Computed values

CdSiAs2 (Pmn21); hybrid DFT (HSE06); D(E) averaged from about 0.4 eV below to about 0.4 eV above EF 0.076 states/eV per atom